Computed values

| Compound | Space group | Case | Functional | Remark | Result |
|---|---|---|---|---|---|
| monoclinic Al₇BN₈ | Cm, No. 8 | H_N, ordered alloy, Wyckoff position 2a, neighbors: 1 B + 3 Al, mean distance 1.83 Å | r2SCAN with HSE06 band edges | the host's gap may be too narrow | (+2/0) level relative to the valence band maximum 2.97 eV; (+2/0) level's depth below the conduction band minimum 2.11 eV |
| wurtzite AlN | P63mc | interstitial C | r2SCAN with HSE06 band edges | a lower state may be missing; the host's gap may be too narrow | (+2/+1) level relative to the valence band maximum 2.05 eV; (+2/+1) level's depth below the conduction band minimum 3.55 eV; (+1/0) level relative to the valence band maximum 2.87 eV; donor ionization energy (+1/0) 2.73 eV; acceptor ionization energy (0/-1) 3.87 eV; (0/-1) level's depth below the conduction band minimum 1.73 eV |
| extra zinc atom in CH₂-bridged organosilicate glass (SiCOH) with a CH₂ bridge fraction of 0.25 | - | cell average, taking the minimum-energy configuration from each cell | DD-PBE0 on r2SCAN geometries | not checked against measurements; the glass is a bond-switching model | (+2/+1) level relative to the valence band maximum 3.41 eV; (+1/0) level relative to the valence band maximum 3.42 eV |
| beta-Si3N4 | P63/m | C on Si's site next to interstitial H, net spin 0 μB at charge -1 and 1 μB at charge -2 | DD-r2SCAN | it has rearranged away from the named sites; one charge is never the lowest (negative U) | (-1/-2) level relative to the valence band maximum 5.24 eV; (-1/-2) level's depth below the conduction band minimum 1.71 eV |
| S_i (within the layer) in free-standing single-layer TiS₃ | - | - | r2SCAN+rVV10 | the same atoms are lower as another defect; such values missed their lab check | (+2/+1) level relative to the valence band maximum -0.56 eV; (+2/+1) level's depth below the conduction band minimum 1.08 eV; CTL (+2/+1) w.r.t. vacuum -6.15 eV; (+1/0) level relative to the valence band maximum 0.00 eV; donor ionization energy (+1/0) 0.52 eV; CTL (+1/0) w.r.t. vacuum -5.59 eV |
| HfZrO4 | P-1 | Au on Hf's site, an ordered alloy | DD-RSH-CAM | spin-orbit coupling matters here, and is left out; less sure for a partly filled d or f shell | (+1/-1) level relative to the valence band maximum 1.84 eV; (+1/-1) level's depth below the conduction band minimum 4.68 eV; (-1/-2) level relative to the valence band maximum 3.78 eV; (-1/-2) level's depth below the conduction band minimum 2.74 eV; (-2/-3) level relative to the valence band maximum 4.18 eV; (-2/-3) level's depth below the conduction band minimum 2.33 eV |
| alpha-SnO | P4/nmm, No. 129 | Br_O | r2SCAN+rVV10 with HSE06 band edges + a hydrogenic model with r2SCAN's band mass | an unsure finite-size correction; this method missed its lab check | (+1/0) level relative to the valence band maximum 0.26 eV; donor ionization energy (+1/0) 0.01 eV |
| cubic CaF₂ | Fm3̄m, No. 225 | Wᵢ | DD-RSH-CAM | a lower state may be missing; the guest may have taken a host atom's site; spin-orbit coupling matters here, and is left out; less sure for a partly filled d or f shell; an unsure finite-size correction; the carriers may be the host's own; a charge may not be stable; the host's gap may be too wide; this method missed its lab check | (+6/+5) level relative to the valence band maximum 0.75 eV; (+6/+5) level's depth below the conduction band minimum 12.59 eV |
| a vacancy of Ge in free-standing monolayer GeSe (puckered) | - | - | rev-vdW-DF2 | a carrier spreads over the cell; one charge is never the lowest in HSE06 (negative U); an unsure charge correction; such values missed their lab check | (-1/-2) level relative to the valence band maximum 0.93 eV; (-1/-2) level's depth below the conduction band minimum 0.26 eV; CTL (-1/-2) w.r.t. vacuum -3.78 eV |
| anatase TiO₂ | - | P_Ti | DD-RSH-CAM | this method missed its lab check | (+1/0) level relative to the valence band maximum 4.26 eV; donor ionization energy (+1/0) 0.40 eV |
| free-standing 2H-MoSe₂ monolayer with Bi at the Se site | - | - | r2SCAN+rVV10 | such values missed their lab check | (+1/0) level relative to the valence band maximum -0.12 eV; donor ionization energy (+1/0) 1.69 eV; CTL (+1/0) w.r.t. vacuum -5.70 eV; acceptor ionization energy (0/-1) 0.68 eV; (0/-1) level's depth below the conduction band minimum 0.89 eV; CTL (0/-1) w.r.t. vacuum -4.90 eV |
| B3 AlSb | - | P_Al | G0W0@r2SCAN + r2SCAN+rVV10 relaxation energies | spin-orbit coupling matters here, and is left out; not converged with the cell's size; not checked against measurements | (+2/+1) level relative to the valence band maximum 0.39 eV; (+1/0) level relative to the valence band maximum 0.83 eV; acceptor ionization energy (0/-1) 1.75 eV |